Calculated properties

vdW-DF3-opt2 gives CaSr5GeO8 (Immm) a ΔE_mix vs. Fm-3m Ca6GeO8 and Fm-3m Sr6GeO8 of 13.38 meV atom⁻¹.